We ran r2SCAN+rVV10 on the reaction Ru(EtCp)(dmpd) → Ru(EtCp)* + dmpd* (Ru(EtCp)(dmpd) = (2,4-dimethylpentadienyl)(ethylcyclopentadienyl)ruthenium) on clean Pt(111) surface (1.07 nm² surface unit cell) (remark: this method missed its lab check on barriers; a higher saddle may lie on the way; crowded by its periodic images; its electronic state is in doubt; the adsorbed molecule has a nearly broken bond; the saddle may be that of another motion) and found that its activation barrier (from the adsorbed state) is 1.53 eV.